{"formula": "magnesium indium bromide MgInBr3", "sg": "Pnma", "xc": "PBE", "formation energy from the elements [eV/atom]": -1.17}
{"formula": "YBi2O4Br", "sg": "P4/mmm", "xc": "r2SCAN+rVV10", "formation energy from the elements [eV/atom]": -2.23}